At the r²SCAN on r²SCAN+rVV10 geometries level, the reaction As-As + H2O → As-OH + H-As of one molecule with one As-As bond in a-As2Se3 (at one 2.57 Å bond picked for a low transition state and for a low product, with the attacked As bonded to 2 Se and 1 As, and the leaving As to 2 Se and 1 As at angles of 97° and 98° to the bond) (remark: not checked against measurements; a learned potential made the glass) shows an insertion energy of the intact molecule from the gas phase to a site beside the bond in the empty glass of -0.15 eV. At the ωB97X-D3(BJ) level, gaseous IrCp(CO)(NMe3)⁻ (doublet, in loosely held pieces, anion of: carbonyl(cyclopentadienyl)(trimethylamine)iridium) shows a stockholder (Hirshfeld) charge on Ir of -0.11 e and an Ir Hirshfeld spin population of 0.64. According to optB88-vdW//rev-vdW-DF2, the reaction Ni(CH2CHCH2)(Cp)* → Ni(CH2CHCH2)* + (Cp)* on Al/Ni-terminated NiAl(110) (remark: the same calculation in rev-vdW-DF2 missed its lab check; the saddle is mainly another motion than the bond's breaking) has a barrier height from the adsorbed reactant to the transition state of 1.29 eV and a transition-state energy relative to the gas-phase reactant of 0.60 eV. According to r²SCAN+rVV10, an unsupported w-ZnO(10-10) film (P6_3mc, 6 cation layers) (2×1 cell, with 3 HF taken up on each face per 34 Å² cell) (remark: not checked against measurements) has an average metal–oxygen bond distance for surface O bonded to 4 cations of 1.99 Å, an average Bader charge of 4-fold coordinated surface O of -1.26 e, an avg. M–OH bond length (surface OH, bound to 3 cations) of 1.99 Å, an average Bader charge of surface OH bonded to 3 cations of -0.60 e, an average bond length d_avg between surface H2O and its 1 coordinating cation of 2.02 Å and a ⟨q_Bader⟩ of μ_1-H2O at the surface of 0.06 e.